First-principles data

We ran PET-OMat-S (machine-learned potential) on the neutral Ni vacancy (VNi) in palladium nickel sulfide PdNi₂S₄ in I4₁/amd, no. 141 (28-site supercell, all Δμ = 0 relative to the elemental phases) and found that its formation energy is 2.8 eV.
We ran r2SCAN on TiVO4 in Pca21 and found that its maximum atom-resolved spin moment is 0.839 Bohr magnetons.
When Nb5Te4 in I4/m is calculated with PET-MAD-S 1.6 (machine-learned potential), the formation energy from the elements is -0.4 eV per atom.
We ran PBEsol on the neutral Ga vacancy (VGa) in Ni₄Zn₃Ga intermetallic in Pmma, no. 51 (32-site supercell, all Δμ = 0 relative to the elemental phases) and found that its formation energy is 2.7 eV.
We ran HSE06 on the (100) surface of Pb3SSe2 in P21/m (14.8 Å film) and found that its E_vac − E_CBM is 3.8 eV.
We ran LDA on Sc at the Cu position (ScCu) in Cu₃AsS₄ in P4̄3m, no. 215 (sublattice concentration 1/12) and found that its electronic density of states near the Fermi level (within about 0.4 eV) is 0.377 states/eV per atom.
When a freestanding sheet of zirconium titanium tin sulfide ZrTi₂Sn₂S₁₀ is calculated with PBEsol, the E_vac − E_CBM is 5.8 eV.
When a (010)-oriented surface of Cd₂OS in Cm, no. 8 (5.8 Å slab) is calculated with PBEsol, the ionisation energy is 5.8 eV.
We ran r2SCAN on the neutral Ga vacancy (VGa) in yttrium gallium aluminum nitride YGa₂AlN₄ in Pmm2, no. 25 (32 atoms per supercell) and found that its M_tot per cell is 3 Bohr magnetons and its maximum atom-resolved spin moment is 0.654 Bohr magnetons.
We ran HSE06 on AgNaN₂O₄ in Fdd2, no. 43 and found that its calculated minimum vertical band gap is 3.839 eV.
When the lanthanum titanium oxide LaTiO₃ in C2/m, no. 12 is calculated with optB86b-vdW, the electronic density of states near the Fermi level (within about 0.2 eV) is 0.273 states/eV per atom.
When the hafnium zirconium tantalum selenide Hf₂ZrTaSe₈ in Pm, no. 6 is calculated with rev-vdW-DF2, the electronic density of states near the Fermi level (within about 0.4 eV) is 0.307 states/eV per atom.